DFT results

According to DFT-PBEsol, wurtzite-structure Al₀.₆₇Sc₀.₃₃N with 16.7% of its cation sites occupied by Y ((0001) film at -3% biaxial strain, one quasi-random Al24Sc16Y8N48 cell, single domain) (remark: the same calculation in r2SCAN+rVV10 missed its lab check) has a piezoelectric strain coefficient d33,f of a clamped thin film, normal to the film plane of 11.01 pm/V.